First-principles data

hybrid DFT (HSE06) run on cubic Cs2Sn2S5 [P-43m] finished: theoretical direct band gap = 3.14 eV
DFT (r2SCAN) run on cubic Zn3PF3 [Pm-3m] finished: theoretical direct band gap = 3.16 eV